First-principles data

## orthorhombic ordered Zr$_{0.5}$Ti$_{0.5}$O$_{2}$ in Pmc2$_{1}$, no. 26, neutral titanium antisite on the zirconium site, calculated in a cell of 24 atoms
GGA-PBEsol results
average outward breathing displacement of the defect's nearest neighbours: -0.124 angstrom
maximum host-atom displacement: 0.351 angstrom

## monoclinic ordered In$_{0.5}$Ga$_{0.25}$Al$_{0.25}$Sb in Pm, no. 6, neutral native antimony interstitial, calculated in a cell of 32 atoms
GGA-PBE results
calculated highest occupied to lowest unoccupied eigenvalue gap: 0.000 eV